DFT results

Crystal & Space group & Case & Theory & Remark & Step binding energy (most stable step site vs. most stable terrace site, positive if the step is favored) [eV] & Change in step energy per unit length on moving H from the terrace to the step [meV/Å] & log₁₀(θ_step/θ_terrace) for the most favorable step and terrace sites in the dilute Boltzmann limit at 25 °C & log₁₀(θ_step/θ_terrace) for the most favorable step and terrace sites in the dilute Boltzmann limit at 200 °C & log₁₀(θ_step/θ_terrace) for the most favorable step and terrace sites in the dilute Boltzmann limit at 400 °C \\
\hline
Cu & Fm-3m & adsorbed atomic H on the (111) surface, unreconstructed, with the A step (close-packed, with a square microfacet), on the vicinal (557) surface with terraces 12.4 Å wide, one H per 7.6 Å of step & r2SCAN+rVV10 on rescaled PBEsol geometries & not checked against measurements & 0.08 & -10 & 1.3 & 0.8 & 0.6 \\